DFT results

formula, space group, case, theory, result
HgZnSe2 (mercury zinc selenide), "P3m1, No. 156", -, Stillinger-Weber (force field), modulus of rigidity (Hill average) 22.50 GPa; VRH-averaged elastic modulus E 59.88 GPa; elastic tensor component C11 100.4 GPa; elastic tensor component C12 47.18 GPa; elastic tensor component C13 38.57 GPa; elastic tensor component C33 84.49 GPa
Ag2TaNbO6 (silver tantalum niobium oxide), "R3, No. 146", -, SevenNet-0 (machine-learned potential), modulus of rigidity (Hill average) 19.30 GPa; VRH-averaged elastic modulus E 55.05 GPa; elastic tensor component C11 176.3 GPa; elastic tensor component C12 112.7 GPa; elastic tensor component C13 91.05 GPa; elastic tensor component C33 174.7 GPa
CsBiO3, Pm-3m, on the lattice of RbBiO3, DFT-PBEsol, modulus of rigidity (Hill average) 76.25 GPa; VRH-averaged elastic modulus E 187.9 GPa; elastic tensor component C11 244.9 GPa; elastic tensor component C12 52.93 GPa; elastic tensor component C44 65.33 GPa; Poisson's ratio ν_H in the Hill approximation 0.232
Sn5GeSi10, "P2, No. 3", -, PET-MAD-S 1.6 (machine-learned potential), modulus of rigidity (Hill average) 38.28 GPa; VRH-averaged elastic modulus E 96.55 GPa; Poisson's ratio ν_H in the Hill approximation 0.261; estimated Vickers hardness (empirical correlation) 5.781 GPa; aggregate compressional wave velocity V_P 5.431 km/s; transverse acoustic velocity v_T in polycrystalline form 3.089 km/s